Ta adatom on the Si-terminated (211) surface of CuAl2-type Ta2Si, top atoms shifted to the lowest form found in the cut's own cell by RPBE (remark: the same calculation in r2SCAN missed its lab check on pure metals' adatoms; a lower path may exist; this form of the face wouldn't be stable in equilibrium) → energy barrier to migration at right angles to [-111] 2.20 eV, diffusion activation energy normal to [-111], including the defect formation energy, for the stoichiometric crystal at 300 °C 2.95 eV